DFT results

Q: What does PBEsol give for a neutral H interstitial in tetragonal Nb$_{5}$Mo$_{4}$Al intermetallic (P4/mmm) (40-site supercell)?
A: The density of electronic states g(E) within roughly 0.4 eV on either side of the Fermi level is 0.647 states/eV per atom.

Task: estimate the PBEsol result for monoclinic TaNb$_{5}$As$_{2}$P$_{4}$ (Cm).
Answer: density of electronic states g(E) within roughly 0.4 eV on either side of the Fermi level 0.245 states/eV per atom

Task: estimate the HSE06 result for neutral Nb on the W site in orthorhombic Ta$_{3}$NbW$_{2}$Ru$_{2}$ intermetallic (Pmm2) (32-site supercell).
Answer: density of electronic states g(E) within roughly 0.4 eV on either side of the Fermi level 0.342 states/eV per atom

Q: What does PBEsol give for a Si-for-Ge substitution in tetragonal ruthenium zinc gallium germanide (Ru$_{4}$Zn$_{2}$GaGe) (P4/mmm) (site fraction 1/4)?
A: The density of electronic states g(E) within roughly 0.4 eV on either side of the Fermi level is 0.976 states/eV per atom.